HSE06 hybrid DFT run on LiLuPdGe (space group No. 216) finished: computed band gap E_g = 0.57 eV
optB88-vdW run on In7Te (space group No. 225) finished: computed band gap E_g = 0.00 eV
HSE06 hybrid DFT run on CoMgIn3 (space group No. 221) finished: computed band gap E_g = 0.00 eV
BEEF-vdW run on NpAsTe (space group No. 129), +3% uniaxial strain along [001], other dimensions held finished: computed band gap E_g = 0.00 eV